Computed values

Compound, Space group, System, Method, Theoretical width of the largest electronic gap close to EF [eV], Theoretical electronic gap between occupied and empty levels [eV]
ZrNbO4F, P2221, "oxygen-site sulfur (next to 1 Nb), 1 in every 16 substituted", r2SCAN, 2.450, 2.450